HISS run on monoclinic HfO2 [P2_1/c], C(i), total magnetic moment 1 μB for q = -3 and 0 μB for q = -4, metastable configuration at q = -4 (remark: one charge is never the lowest (negative U); the same atoms are lower as another defect; such values missed their lab check) finished: vertical photoionisation energy for electron release from charge state -4 = 3.07 eV